HSE06 hybrid DFT run on rhombohedral barium titanium oxide, Ge dopant on a Ti site (Ge_Ti) (remark: this charge state isn't settled) finished: Ge–O nearest-neighbour bond length for charge +2 = 1.76 Å, off-center displacement of Ge (charge state +2) = 0.27 Å, Ge–O nearest-neighbour bond length for charge 0 = 1.87 Å, off-center displacement of Ge (charge state 0) = 0.08 Å, Ge–O nearest-neighbour bond length for charge -2 = 1.95 Å, off-center displacement of Ge (charge state -2) = 0.23 Å
RPBE run on yttrium monosilicide (space group Cmcm, #63), Y vacancy (V_Y) (remark: the same calculation in r2SCAN missed its lab check on diffusion in compounds) finished: effective E_f of the defect in stoichiometric material at 300 °C = 1.92 eV
DFT-LDA run on Pca2₁ Hf0.5Zr0.5O2 with 18.8% Sb on cation sites, compensated by vacancies on 4.69% of O sites, no applied stress, one SQS realization with cell contents Hf13Zr13Sb6O61 (remark: not checked against measurements; uncertain, as one strain is very soft) finished: bulk modulus (Voigt–Reuss–Hill average) = 179 GPa, Hill-averaged shear modulus = 86 GPa
r2SCAN with a full core hole run on low-density a-InGaZnO4 (ρ = 4.75 g/cm³), O atom (neighbours Zn at 1.89 Å (which has 3 O), Ga at 1.92 Å (4 O), Ga at 2.13 Å (5 O), In at 2.22 Å (5 O); 1.81 Å from the defect) at an O vacancy (charge +2; the missing O was bonded to 1 In, 1 Ga and 2 Zn; nearest metals Zn at 2.0 Å, Ga at 2.1 Å, Zn at 2.1 Å, In at 2.9 Å and Zn at 3.1 Å) (remark: such values missed their lab check; a learned potential made the glass) finished: ΔE_onset (O K-edge XAS, relative to the same atom without the defect) = 0.81 eV, shift in the center of gravity of the O K-edge absorption relative to the same atom without the defect = 0.20 eV
transition-state theory on optB88-vdW//r2SCAN+rVV10 run on α-cristobalite SiO2(101) with 4.9 Si-H per nm², reaction Si-H* + MoOCl4 → Si-Cl* + MoHOCl3, 1.63 nm² cell, gas at 10 Pa (remark: r2SCAN+rVV10 missed its lab check on sticking probabilities) finished: log10 of the net turnover frequency in s⁻¹ at 150 °C, neglecting competing reactions = -7.8, log10 of the net turnover frequency in s⁻¹ at 250 °C, neglecting competing reactions = -6.4, log10 of the net turnover frequency in s⁻¹ at 350 °C, neglecting competing reactions = -5.5, log10 of the net turnover frequency in s⁻¹ at 450 °C, neglecting competing reactions = -4.8
r2SCAN+rVV10//rev-vdW-DF2 run on splitting of Al(C2H5)3* into Al(C2H5)2* + C2H5* on the mixed aluminum/nickel-terminated NiAl(110) surface (remark: the same calculation in rev-vdW-DF2 missed its lab check) finished: activation barrier relative to the adsorbed reactant = 0.19 eV, transition-state energy relative to the gas-phase reactant = -1.18 eV
r2SCAN+rVV10 run on SiF4 on clean Ru(0001), non-dissociative adsorption, θ = 0.99 nm⁻² finished: shortest non-bonded adsorbate F to surface Ru distance = 3.01 Å, largest adsorption-induced change in Si-F bond length = 0.005 Å
r2SCAN with semicore states run on amorphous In-Ga-Zn oxide (In:Ga:Zn = 4:2:3), O atom (bonded to 1 In and 3 Zn at 1.92 to 2.31 Å), defect-free, quenched sample 1 (remark: such values missed their lab check; a learned potential made the glass) finished: nuclear quadrupole coupling constant C_Q of ¹⁷O = -1.72 MHz
HSE06 hybrid DFT run on wurtzite gallium(III) nitride, N vacancy next to an In dopant on a Ga site (V_N–In_Ga), net magnetization 0 μB (q = +3), 1 μB (q = +2) (remark: such barriers missed their lab check, and real ones can be far lower) finished: Marcus electron-capture barrier, q = +3 = 1.64 eV, hole capture barrier E_b (classical, CCD, initial charge state q = +2) = 0.18 eV, hole capture barrier from Marcus theory (initial charge state +2) = 0.18 eV
rev-vdW-DF2 run on CH3CH(CH3)CH3* ⟶ CH3C(CH3)CH3* + H* dissociation on the mixed Ru/Si-terminated (110) facet of RuSi (CsCl type) finished: length of the breaking C-H bond in the transition state = 1.80 Å, absolute value of the transition-state imaginary frequency, frozen slab = 397 cm⁻¹, net adsorbate charge at the transition state from Bader analysis = -0.16 e, ZPE correction to the forward barrier = -0.13 eV
r2SCAN+rVV10 run on shorted parallel-plate capacitor made of (0001)-oriented WZ Ga0.67Sc0.33N and (111)-oriented, titanium-terminated TiN electrodes, 8 cation planes thick, ordered alloy with zigzag chains of the rarer cation, rock-salt TiN strained to fit the film, single domain, planes counted from the interface that the polarization points away from (remark: not checked against measurements; an interface reacted) finished: average atoms-in-molecules (AIM) charge per cation in cation layer 7 = 1.25 e, average atoms-in-molecules (AIM) charge per cation in cation layer 8 = 0.63 e
optB88-vdW//rev-vdW-DF2 run on reaction RhO(chd)* → Rh(chd)* + O* on Rh(211), chd: 1,3-cyclohexadiene (remark: the same calculation in rev-vdW-DF2 missed its lab check) finished: activation barrier relative to the adsorbed reactant = 0.13 eV
LAK on r2SCAN geometries run on amorphous In-Ga-Zn oxide (In:Ga:Zn = 1:3:6), O atom (bonded to 1 Ga and 3 Zn at 1.84 to 2.26 Å), defect-free, quenched sample 1 (remark: such values missed their lab check; a learned potential made the glass; the sign means little, as η is near 1) finished: nuclear quadrupole coupling constant C_Q of ¹⁷O = 3.87 MHz
LAK + Boltzmann transport with a constant mean free path run on Ni3C (space group R-3c), r2SCAN structure (remark: the same calculation in r2SCAN missed its lab check) finished: apparent carrier concentration from the magnitude of the mean Hall coefficient at 295 K = 21.3 ×10²² cm⁻³, μ_H/λ at 295 K (mean free path λ in nm) = 0.269 cm²/Vs
rev-vdW-DF2 run on BCl2_ads on iridium (111) finished: d(B_ads–Ir_surf), shortest = 2.15 Å, d(Cl_ads–Ir_surf), shortest = 2.46 Å, max. Cl-B bond length (adsorbate) = 1.93 Å
LAK + Boltzmann transport with a constant mean free path run on LuPdGa (space group Pnma, #62), r2SCAN-relaxed structure, b < a < c (remark: not checked against measurements) finished: transverse ordinary magnetoresistance Δρ/ρ_0 (three-axis mean, B × mean free path = 100 T·nm) = 2.3 %, transverse ordinary magnetoresistance Δρ/ρ_0 (three-axis mean, B × mean free path = 1000 T·nm) = 50 %, ordinary (orbital) longitudinal magnetoresistance averaged over three axes at a field–mean-free-path product of 100 T nm = 1.2 %, ordinary (orbital) longitudinal magnetoresistance averaged over three axes at a field–mean-free-path product of 1000 T nm = 19 %
transition-state theory with Eckart tunneling on r2SCAN-D4//ωB97X-D3(BJ) run on the gas-phase abstraction SiH3N(CH3)2 + H → SiH3N(CH2)(CH3) + H2 finished: log10 of the bimolecular rate constant in cm³/(molecule·s) at 100 °C (high-pressure limit) = -9.0, log10 of the bimolecular rate constant in cm³/(molecule·s) at 200 °C (high-pressure limit) = -9.2, log10 of the bimolecular rate constant in cm³/(molecule·s) at 300 °C (high-pressure limit) = -9.4, log10 of the bimolecular rate constant in cm³/(molecule·s) at 400 °C (high-pressure limit) = -9.5
r2SCAN meta-GGA run on hexagonal La2O3 (space group P-3m1), Si on La's site next to interstitial H, in its lowest form at each charge (remark: not checked against measurements) finished: algebraically smallest eigenvalue of P_ij, the elastic dipole tensor, in the 0 charge state (positive if the crystal expands) = -9.1 eV, intermediate principal elastic dipole component, charge 0 (sign convention: positive = expansive) = -6.7 eV, largest principal value of the elastic dipole tensor in charge state 0 (positive for lattice expansion) = 3.0 eV
RPBE//r2SCAN+rVV10 run on Si(111) covered by 1 ML H (one per top Si atom), etch step (*Si)3SiF + H2O(g) → (*Si)2SiF(OH) + *SiH (H2O breaking the Si-Si back bond), A = 1.15 nm² per surface cell (remark: not checked against measurements) finished: binding energy of the reactant on the surface before reaction (negative if bound) = -0.01 eV, energy of reaction, separated reactants to product = 0.40 eV
r2SCAN-D4//PBE0-D3(BJ) run on gas-phase reaction MoOBr3 + SiH4 → Mo(O)HBr2 + SiH3Br (remark: not checked against measurements) finished: ΔH‡ (298 K), one step, relative to separated reactants = 54.5 kJ/mol
B2GP-PLYP-D3(BJ)//ωB97X-D3(BJ) run on gas-phase dissociative electron attachment e⁻ + Al(nBu)Cl2 → Al(nBu)Cl + Cl⁻ (remark: not checked against measurements) finished: 0 K thermochemical threshold energy = 1.56 eV
r2SCAN+rVV10 run on m-HfO2 (011) slab in vacuum (P21/c, 8 cation layers), 3 × (O → 2 F) per face per cell, cell area 37 Å² (remark: not checked against measurements) finished: mean cation Bader charge Q_B in cation layer 1 from the surface, averaged over the upper and lower faces = 2.72 e, mean cation Bader charge Q_B in cation layer 2 from the surface, averaged over the upper and lower faces = 2.68 e, mean cation Bader charge Q_B in cation layer 3 from the surface, averaged over the upper and lower faces = 2.65 e, mean cation Bader charge Q_B in cation layer 4 from the surface, averaged over the upper and lower faces = 2.65 e
CCSD(T)//PBE0-D3(BJ) run on gas-phase reaction BMe2(tBu) → BMe2 + tBu (remark: not checked against measurements) finished: BDE_298 = 393.5 kJ/mol
r2SCAN meta-GGA run on amorphous In-Ga-Zn oxide (In:Ga:Zn = 5:1:3), Zn atom (bonded to 4 O at 1.92 to 2.10 Å), defect-free, quenched sample 2 (remark: such values missed their lab check; a learned potential made the glass) finished: nuclear quadrupole coupling constant C_Q of ⁶⁷Zn = 24.6 MHz, electric field gradient asymmetry parameter = 0.74